{"compound": "PdCuLaSb2", "space_group": "P4/nmm", "system": "neutral vacancy on the antimony sublattice (4-fold site), 40-atom cell", "method": "r²SCAN+D3(BJ)", "density of states within about 0.4 eV of the Fermi level [states/eV per atom]": 0.391}
{"compound": "WTiHf4", "space_group": "Amm2", "method": "r²SCAN+SOC", "density of states within about 0.4 eV of the Fermi level [states/eV per atom]": 1.170, "energy of mixing from Ti5W and Hf5W in the Cmmm structure [meV/atom]": 29.38}
{"compound": "AgPt3", "space_group": "C2/m", "system": "neutral platinum antisite on the silver site, 36-atom cell", "method": "HSE12", "density of states within about 0.4 eV of the Fermi level [states/eV per atom]": 0.662}
{"compound": "PtBaP2", "space_group": "P2/m", "system": "neutral vacancy on the phosphorus sublattice, 32-atom cell", "method": "optPBE-vdW", "density of states within about 0.4 eV of the Fermi level [states/eV per atom]": 0.193}
{"compound": "Zr3Hf3CN5", "space_group": "P3m1", "method": "MS-B86bl", "density of states within about 0.4 eV of the Fermi level [states/eV per atom]": 0.277}
{"compound": "Ti5Se8", "space_group": "C2/m", "system": "bromine substitutional on selenium (site 3 of 3), 1 in 16", "method": "r²SCAN", "density of states within about 0.4 eV of the Fermi level [states/eV per atom]": 0.704}
{"compound": "Al4Zr2C5", "space_group": "R-3m", "system": "Fe substituting for Al (site 2 of 2), 1 in 12", "method": "LDA", "density of states within about 0.4 eV of the Fermi level [states/eV per atom]": 0.182}
{"compound": "SnGa7Ba2", "space_group": "P-4m2", "system": "neutral interstitial gallium, 30-atom cell", "method": "vdW-DF-cx", "density of states within about 0.4 eV of the Fermi level [states/eV per atom]": 0.309}
{"compound": "AgCsCl3", "space_group": "I4/mmm", "system": "neutral silver antisite on the chlorine site (5-fold site), 40-atom cell", "method": "v2-sregTM", "density of states within about 0.4 eV of the Fermi level [states/eV per atom]": 0.253}
{"compound": "Mg4Pt2PdAu", "space_group": "R-3m", "system": "Ga substituting for Pt, 1 in 8", "method": "r²SCAN-L", "density of states within about 0.4 eV of the Fermi level [states/eV per atom]": 0.327}
{"compound": "Ru3LaBa4O12", "space_group": "R-3m", "system": "iron substitutional on ruthenium (site 1 of 2), 1 in 6", "method": "r²SCAN+rVV10", "remark": "not the ground state; doubtful: the run may have ended in a false, metastable or unconverged electronic or spin state", "density of states within about 0.4 eV of the Fermi level [states/eV per atom]": 0.251, "spin polarisation near the Fermi level [%]": -91.77, "net spin moment of the cell [μB]": 12, "largest spin moment on one atom [μB]": 1.628}
{"compound": "Sn3Ta2Se10", "space_group": "P-1", "system": "bismuth substitutional on tin (site 1 of 2), 1 in 6", "method": "HSE12", "density of states within about 0.4 eV of the Fermi level [states/eV per atom]": 0.161}
{"compound": "ZrHf5N5", "space_group": "C2/m", "system": "neutral vacancy on the hafnium sublattice (site 3 of 3), 33-atom cell", "method": "vdW-DF2", "density of states within about 0.4 eV of the Fermi level [states/eV per atom]": 0.360}
{"compound": "Ca7Sn2GeN2", "space_group": "Cmmm", "method": "r²SCAN", "density of states within about 0.4 eV of the Fermi level [states/eV per atom]": 0.166}
{"compound": "Os2Th", "space_group": "Fd-3m", "method": "SCAN", "density of states within about 0.4 eV of the Fermi level [states/eV per atom]": 0.878}
{"compound": "Ir2Ta2La", "space_group": "I4/mmm", "system": "nickel substitutional on iridium, 10% Ni", "method": "OFR2", "density of states within about 0.4 eV of the Fermi level [states/eV per atom]": 0.668}
{"compound": "WTaSSe3", "space_group": "P3m1", "system": "bismuth substitutional on tungsten (next to 6 Se), 1 in 6", "method": "r²SCAN+D3(BJ)", "density of states within about 0.4 eV of the Fermi level [states/eV per atom]": 0.420}
{"compound": "AlB2-type titanium diboride", "space_group": "P6/mmm", "system": "lead substitutional on titanium, 5.56% Pb", "method": "HSE06", "density of states within about 0.4 eV of the Fermi level [states/eV per atom]": 0.136}
{"compound": "Ta3Nb2C2N3", "space_group": "P3m1", "system": "neutral C-on-N antisite (next to 6 Nb), 40-atom cell", "method": "PBEsol", "density of states within about 0.4 eV of the Fermi level [states/eV per atom]": 0.467}
{"compound": "Cd2Re5MnGe4", "space_group": "Cmmm", "method": "HISS", "remark": "not the ground state", "density of states within about 0.4 eV of the Fermi level [states/eV per atom]": 0.333, "spin polarisation near the Fermi level [%]": -16.50, "largest spin moment on one atom [μB]": 4.268}
{"compound": "AuIr2Ta2", "space_group": "P4/mbm", "method": "r²SCAN+SOC", "density of states within about 0.4 eV of the Fermi level [states/eV per atom]": 0.550}
{"compound": "Cu2RhTi", "space_group": "I4/mmm", "system": "scandium substitutional on titanium, 1 in 9", "method": "r²SCAN", "density of states within about 0.4 eV of the Fermi level [states/eV per atom]": 0.368}
{"compound": "AlCaF6", "space_group": "Fm-3m", "system": "neutral vacancy on the fluorine sublattice, 32-atom cell", "method": "LDA", "density of states within about 0.4 eV of the Fermi level [states/eV per atom]": 0.922}
{"compound": "Nb3Te2", "space_group": "I4/mmm", "system": "neutral niobium antisite on the tellurium site, 25-atom cell", "method": "sX-LDA", "density of states within about 0.4 eV of the Fermi level [states/eV per atom]": 0.554}
{"compound": "Sr2Pd2Au2As2BiSb", "space_group": "Imma", "method": "PBEsol", "density of states within about 0.4 eV of the Fermi level [states/eV per atom]": 0.407, "energy of mixing from SrPdAuAsSb and SrPdAuAsBi in the P4/nmm structure [meV/atom]": -3.817}
{"compound": "TaTi5Sb2", "space_group": "P-4m2", "method": "optB88-vdW", "density of states within about 0.4 eV of the Fermi level [states/eV per atom]": 1.392}
{"compound": "IrSc2Mg", "space_group": "Fm-3m", "system": "hafnium substitutional on scandium, 1 in 16", "method": "HSE06", "density of states within about 0.4 eV of the Fermi level [states/eV per atom]": 0.538}
{"compound": "Ti2Ga", "space_group": "I4/mmm", "system": "neutral Ga vacancy, 27-atom cell", "method": "PBEsol", "density of states within about 0.4 eV of the Fermi level [states/eV per atom]": 0.872}
{"compound": "NbTi3O8", "space_group": "Pmm2", "method": "OFR2", "density of states within about 0.4 eV of the Fermi level [states/eV per atom]": 0.488}
{"compound": "Cr5B2P", "space_group": "Fmmm", "method": "rSCAN", "density of states within about 0.4 eV of the Fermi level [states/eV per atom]": 0.954}
{"compound": "ZrSc3O", "space_group": "Cm", "method": "r²SCAN", "density of states within about 0.4 eV of the Fermi level [states/eV per atom]": 1.026}
{"compound": "PtAs", "space_group": "P-3m1", "system": "copper substitutional on platinum, 1 in 18", "method": "r²SCAN", "density of states within about 0.4 eV of the Fermi level [states/eV per atom]": 0.374}